Calculations on the etch step (*O)3Si(CH3) + HF(g) + H2O(g) → (*O)2SiF(CH3) + *OH + H2O(g) (HF breaking the Si-O back bond, with H2O as the proton's relay) on a-SiO₂ with Si-CH₃ species at an areal density of 4.1 nm⁻² (Si site with initial Si-O bond lengths of 1.62, 1.64 and 1.67 Å and Si-C of 1.85 Å, cleavage of the 1.62 Å bond, 1.45 nm² surface cell) with r2SCAN+rVV10 (remark: may include the release of crowding strain; one patch of a glass that a learned potential made; one site of one small amorphous model) yield a highest occupied energy level of the slab relative to vacuum after the reaction step and removal of any gaseous product of -6.86 eV, a vacuum-referenced energy of the slab's lowest unoccupied state after reaction and desorption of any volatile product of -1.13 eV and a change in outward dipole moment per cell after the reaction step and removal of any gaseous product, relative to the surface before the step of 0.04 e Å.

With r2SCAN+rVV10, we obtain for the etch step (*Si)GeH2F + HCl(g) → *SiH + GeH2ClF(g) (HCl breaking the last Ge-Si back bond) on Si(111) surface with each topmost Si atom bonded to one H atom (1.15 nm² slab model) (remark: its k-points omit Γ, so the gap may be too wide) a pre-reaction highest occupied energy level of the slab with respect to vacuum of -5.24 eV, a lowest unoccupied level of the slab relative to the vacuum level before reaction of -3.81 eV and a highest occupied energy level of the slab relative to vacuum after the reaction step and removal of any gaseous product of -5.05 eV.